Calculated properties

We ran HSE06 at r2SCAN's lattice on a boron-on-hafnium substitution in monoclinic HfO$_{2}$ [P2$_{1}$/c] (charge 0, C1 symmetry, local vibrational mode: the 3rd highest of 3, mostly of atoms other than the defect's B) (remark: its lab check passed, but had no case like this) and found that its ω$_{harm}$ is 977 cm^-1.
We ran rev-vdW-DF2 on SiH$_{3}$CH$_{3}$_ad → SiH$_{2}$CH$_{3}$_ad + H_ad on RhSi(011) (MnP-type, Si-terminated, axes b < a < c) and found that its TS Si···H distance (bond cleavage) is 1.60 Å, its absolute value of the transition-state imaginary frequency, frozen slab is 52 cm^-1, its q$_{ads}$(TS), net Bader charge is 0.05 e and its ΔZPE‡ (forward) is 0.00 eV.
We ran r2SCAN ΔSCF on r2SCAN+rVV10 geometries on a surface Ir atom (bonded to 9 Ir, and to N of the adsorbate; 0.1 Å above the adsorbate-free surface's top heavy atom) beside intact adsorbed aniline on bare Ir(111) surface (coverage 0.98 × 10¹⁴ cm⁻²) (remark: its lab check passed, but had no case like this) and found that its Ir 4f7/2 binding energy (referenced to the Fermi level, calibrated to one measured line) is 60.65 eV, its ΔE$_{B}$(Ir 4f7/2) relative to the substrate line is -0.16 eV, its initial-state part of BE(Ir 4f7/2) − BE(substrate Ir 4f7/2) is -0.24 eV and its core-hole screening contribution to the Ir 4f7/2 BE shift relative to the substrate signal is 0.08 eV.
When the band of the wag of OH2 bonded to Ga (mixed with the bend of OH bonded to Ga; the higher in wavenumber of 2 such; 2 modes per cell) on GaN(0001) covered by 3/4 ML OH + 1/4 ML H$_{2}$O at Ga atop sites (supercell cross-section 1.0 nm²) is calculated with r2SCAN+rVV10 (remark: the slab has an unscreened polarization field), the intensity-weighted band center in the harmonic approximation is 1086 cm^-1 and the harmonic vibrational frequency upon H-to-D isotopic substitution is 798 cm^-1.
When the gas-phase dissociative ionization e⁻ + YH(OEt)2 → YH(OEt)⁺ + OEt + 2 e⁻ is calculated with ωB97M-V//ωB97X-D3(BJ) (remark: not checked against measurements; a structure keeps a stray imaginary mode), the thermochemical reaction threshold ΔE(0 K) is 10.54 eV.
When ScAu [Pm-3m] (r2SCAN structure) is calculated with LAK + Boltzmann transport with a constant mean free path (remark: not checked against measurements; the lattice has imaginary phonons at 295 K in one or more functionals), the transverse orbital magnetoresistance Δρ/ρ at Bλ = 100 T nm (averaged over three axes) is 0.80 %, the transverse orbital magnetoresistance Δρ/ρ at Bλ = 1000 T nm (averaged over three axes) is 18 %, the orbital Δρ$_{∥}$/ρ$_{0}$ averaged over three axes at Bℓ = 100 T·nm is 0.18 % and the orbital Δρ$_{∥}$/ρ$_{0}$ averaged over three axes at Bℓ = 1000 T·nm is 4.1 %.
When monoclinic intermetallic CuAl(111) [C2/m] (outer planes as cut: Cu/AlCu/Cu/Al2 at depths of 0.0/0.3/0.7/1.4 Å, axes: 12.1 × 4.1 × 6.9 Å) is calculated with RPBE//rev-vdW-DF2 (remark: not checked against measurements), the surface formation energy (at mid-range chemical potentials) is 1.3 J m-2.
When InP [F-43m] (in tension along [110], other stresses relaxed) is calculated with r2SCAN, the lateral strain in the [001] direction at 26.2% elongation is -19.7 % and the lateral strain in the [001] direction at 27.5% elongation is -21.6 %.